With r²SCAN+rVV10, we obtain for the reaction [C4H10O3P]* + Ru(tmm)(CO)3 → [C4H10O3P]Ru(tmm)(CO)2* + CO (Ru(tmm)(CO)3 = tricarbonyl(trimethylenemethane)ruthenium) at a full inhibitor layer of butylphosphonic acid (bound by BuPO3H2 + OH* → PC4H10O3* + H2O; 3.4 per nm²), less one molecule per cell, on amorphous MoO3 with 4.1 × 10¹⁴ OH/cm² (model of Mo native oxide) (in-plane cell area 1.46 nm²) (remark: not checked against measurements; its electronic state is in doubt; may be too low, as electrons probably enter the slab's coarsely sampled conduction band; one patch of a glass that a learned potential made; the reference layer relaxed to a lower form) a reaction energy (from the separated reactants to the adsorbed products) of 0.74 eV and a reaction energy (from the separated reactants to the separated products) of 0.96 eV.

With optB88-vdW//r²SCAN+rVV10, we obtain for the reaction [C5H9O2]* + HfCl4 → Cl* + [C5H9O2]HfCl3* at a full inhibitor layer of pivalic acid (bound by tBuCOOH + OH* → C5H9O2* + H2O; 3.3 per nm²), less one molecule per cell, on amorphous HfO2 with 6.7 OH per nm² (1.19 nm² cell) (remark: not checked against measurements; in the adsorbed product the ligand only bridges to the surface; one patch of a glass that a learned potential made) a reaction energy (from the separated reactants to the adsorbed products) of -2.26 eV.

Calculations on the reaction Ru(chd)(CO)3 → Ru(chd)(CO)2* + CO* (Ru(chd)(CO)3 = tricarbonyl(1,3-cyclohexadiene)ruthenium) at a full inhibitor layer of acetic acid (bound by AcOH → C2H3O2* + ½ H2; 6.7 per nm²), less one molecule per cell, on pristine Cu(111) (in-plane cell area 1.48 nm²) with optB88-vdW//r²SCAN+rVV10 (remark: not checked against measurements) yield a reaction energy (from the separated reactants to the adsorbed products) of 0.24 eV.

Calculations on the reaction AlHMe2 → C2H6Al* + H* (by C-H scission, on the surface's metal atoms; AlHMe2 = hydridodimethylaluminium) at a full inhibitor layer of aniline (bound by aniline → C6H6N* + ½ H2; 4.5 per nm²) on pristine TiN(100) (in-plane cell area 1.78 nm²) with optB88-vdW//r²SCAN+rVV10 (remark: not checked against measurements; other bonds change too) yield a reaction energy (from the separated reactants to the adsorbed products) of 0.86 eV.

With r²SCAN+rVV10, we obtain for the reaction Hf(NMe2)4 → C8H23HfN4* + H* (by C-H scission; Hf(NMe2)4 = tetrakis(dimethylamido)hafnium) at a full inhibitor layer of pinacolborane (bound by HBpin → BC6H12O2* + ½ H2; 2.7 per nm²), less one molecule per cell, on pristine W(110) (in-plane cell area 1.48 nm²) (remark: not checked against measurements; other bonds change too) a reaction energy (from the separated reactants to the adsorbed products) of -1.96 eV.

Calculations on the reaction Ru(EtCp)* + H2 → RuH(EtCp)* + H* (with that H on an atom that held the fragment) on amorphous SiO2 at 4.1 OH·nm⁻² bearing the O-Ru(EtCp)* species left when Ru(EtCp)(NC4H4) reacts with O-H* and loses its pyrrolyl ligand as pyrrole (in-plane cell area 1.45 nm²) with r²SCAN+rVV10 (remark: not checked against measurements; one patch of a glass that a learned potential made; the precursor's own reaction is doubtful; the slab has a lower form) yield a reaction energy (from the separated reactants to the adsorbed products) of 0.47 eV.

With rev-vdW-DF2//r²SCAN+rVV10, we obtain for the reaction TaCl5 → TaCl4* + Cl* at a full inhibitor layer of butanethiol (bound by BuSH → C4H9S* + ½ H2; 5.7 per nm²) on pristine Ru(0001) (in-plane cell area 1.57 nm²) (remark: not checked against measurements; the inhibitors move aside, over an unknown barrier) a reaction energy (from the separated reactants to the adsorbed products) of 1.19 eV.

Calculations on the reaction HfCp2Cl2 → C10H9Cl2Hf* + H* (by C-H scission, with the H going to the surface's N; HfCp2Cl2 = dichlorobis(cyclopentadienyl)hafnium) on bare cubic-phase TaN(100) with a distortion (in-plane cell area 1.54 nm²) with rev-vdW-DF2//r²SCAN+rVV10 (remark: not checked against measurements; a structure isn't fully relaxed; its electronic state is in doubt; the ideal slab's distortion is peculiar to this cell) yield a reaction energy (from the separated reactants to the adsorbed products, with the surface annealed) of -1.92 eV.

With ωB97M-V//r²SCAN+rVV10, we obtain for the reaction N-H* + RuCp2 → N-Ru(C5H5)* + CpH (RuCp2 = bis(cyclopentadienyl)ruthenium) on β-Si3N4(0001) with Cl and NH coverages of 6.0 and 6.0 nm⁻² (in-plane cell area 1.50 nm²) (remark: not checked against measurements) a reaction energy (from the separated reactants to the separated products) of 3.10 eV.

Calculations on the reaction MoO2Cl2 → MoO2Cl* + Cl* on Mo(110)-(2×1)-O (0.5 ML, threefold hollow sites) (in-plane cell area 1.12 nm²) with RPBE//r²SCAN+rVV10 (remark: not checked against measurements; other bonds change too; the path was followed in a higher electronic state) yield a reaction energy (from the separated reactants to the adsorbed products) of -0.08 eV.

Calculations on the reaction [C4H9S]* + MoO2Cl2 → Cl* + [C4H9S]MoO2Cl at a full inhibitor layer of butanethiol (bound by BuSH + NH2* → C4H9S* + NH3; 3.4 per nm²) on (NH2 + H)/Si(100)-(2×1) (1 NH2 and 1 H per dimer, all NH2 on the same side of the row) (in-plane cell area 1.18 nm²) with r²SCAN+rVV10 (remark: not checked against measurements) yield a reaction energy (from the separated reactants to the adsorbed products) of -0.53 eV and a reaction energy (from the separated reactants to the separated products) of 0.22 eV.